Computed values

[PBEsol] Ag2Cu2Al (I4mm) (remark: without LO-TO splitting): maximum zone-center phonon frequency (no LO-TO splitting) = 283 cm⁻¹